| Formula | Symmetry | Case | Theory | Remark | Result |
|---|---|---|---|---|---|
| diamond-cubic Si | #227 | migration of the Ta interstitial, q = +1, unpaired electrons: 2 | HSE | - | three-dimensional migration energy 2.32 eV |
| tetragonal ordered Hf₀.₈Ti₀.₂C | #87 | C vacancy diffusion, path: the easiest | r²SCAN on a learned potential's paths | - | Em 4.07 eV |
| orthorhombic LaCrOS₂ | #62 | La vacancy diffusion, ion charge: 3, path: the easiest | HSE06 on a learned potential's paths | - | Em 1.24 eV |
| HfSiO4 | I41/amd | Ga migration by the interstitial mechanism, zircon-type, charge +3 | r²SCAN | - | Em along [0 0 1] 0.32 eV; upper limit of the migration energy for three-dimensional diffusion 1.79 eV |
| 4H-SiC | - | migration of the H interstitial, q = -1 | r²SCAN | this method missed its lab check | barrier height for (0 0 1) in-plane migration 2.46 eV |
| Al2O3 | - | Sn migration by the vacancy mechanism, θ-phase, on Al's site, paired with a vacancy of Al, charge -2 | RPA+ on r²SCAN's orbitals | The r2SCAN search in the smaller supercell gave a path whose top lies 0.3 eV above this path's highest saddle in that same cell; this method missed its lab check | Em along [0 1 0] 2.71 eV |
| α-quartz GeO₂ | #152 | migration of the Cu interstitial, q = +2, unpaired electrons: 1 | r²SCAN | - | Em along [0 0 1] 0.19 eV; upper limit of the migration energy for three-dimensional diffusion 1.08 eV |
| LaAlO3 | R-3c | He migration by the interstitial mechanism, rhombohedral, charge 0 | r²SCAN | - | three-dimensional migration energy 0.92 eV |
| monoclinic SrAl₂O₄ | #4 | migration of the Sr interstitial, ion charge: 2, path: the easiest | r²SCAN on a learned potential's paths | - | Em 1.27 eV |
| bixbyite In₂O₃ | #206 | migration of the P interstitial, q = +5 | HSE | r2SCAN's barrier changed by -0.57 eV from the smaller supercell to the larger, so it may not be converged in the cell's size | three-dimensional migration energy 1.99 eV |
| ZnS | - | Al migration by the vacancy mechanism, zinc-blende, on Zn's site, paired with a vacancy of Zn, charge -1 | RPA+ on r²SCAN's orbitals | this method missed its lab check | three-dimensional diffusion barrier 1.46 eV |
| bulk 2H-WSe₂ | #194 | migration of the As interstitial, q = 0, unpaired electrons: 1 | HSE | - | migration energy for two-dimensional diffusion in the (0 0 1) plane 0.96 eV |
| layered perovskite Sr₂Nb₂O₇ | #36 | Sr vacancy diffusion, ion charge: 2, path: the easiest | r²SCAN on a learned potential's paths | - | Em 3.06 eV |
| NiSi2 | Fm-3m | O migration by the interstitial mechanism, fluorite-type | r²SCAN | - | three-dimensional migration energy 0.96 eV |
| C | - | V migration by the interstitial mechanism, diamond-cubic, charge +1 | RPA+ on HSE06's orbitals | - | three-dimensional diffusion barrier 3.13 eV |
| wurtzite AlN | - | migration of the Mg interstitial, q = +2 | CCSD(T) embedded in RPA+ | this method missed its lab check | barrier height for (0 0 1) in-plane migration 1.95 eV |
| CaF2 | Fm-3m | Mg migration by the interstitial mechanism, fluorite-type, charge +2 | HSE | - | three-dimensional migration energy 2.00 eV |
| bixbyite Sc₂O₃ | #206 | migration of the Fe_Sc–V_Sc pair, q = -3, unpaired electrons: 5 | r²SCAN | - | three-dimensional migration energy 2.31 eV; highest solute-jump saddle-point energy Esp 1.86 eV |
| zinc-blende BN | - | migration of the As interstitial, q = -1 | CCSD(T) embedded in RPA+ | this method missed its lab check | three-dimensional diffusion barrier 6.79 eV |
| anatase TiO₂ | - | migration of the N_O–V_O pair, q = +1 | CCSD(T) embedded in RPA+ | The lowest form's or the saddle's largest moves, in the smaller cell and then in HSE06, add up to over 0.8 Å, so HSE06's value is less sure; this method missed its lab check | Em along [0 1 0] 1.64 eV |
| orthorhombic YF₃ | #62 | migration of the Pt interstitial, q = 0 | HSE | - | Em along [0 1 0] 1.00 eV |
| Ni | Fm-3m | Re migration by the vacancy mechanism, fcc, on Ni's site, paired with a vacancy of Ni | r²SCAN | - | three-dimensional migration energy 1.75 eV; highest solute-jump saddle-point energy Esp 1.75 eV; activation energy of diffusion 3.16 eV; energy of vacancy formation 1.52 eV; solute-vacancy binding energy (positive when binding is favorable) 0.11 eV |
| rhombohedral YOF | - | migration of the Fe interstitial, q = +1, unpaired electrons: 3 | RPA+ on HSE06's orbitals | this method missed its lab check | barrier height for (0 0 1) in-plane migration 2.61 eV |
| ordered crystalline InGaZnO₄ | #10 | migration of the K interstitial, q = +1 | r²SCAN | r2SCAN's barrier changed by -0.36 eV from the smaller supercell to the larger, so it may not be converged in the cell's size; In r2SCAN a form with the displaced host atom further from the guest, or the host further rearranged, lies up to 0.2 eV below the lowest compact form | Em along [0 1 0] 1.03 eV; (0 0 1) in-plane migration barrier (upper bound) 1.57 eV; upper limit of the migration energy for three-dimensional diffusion 2.23 eV |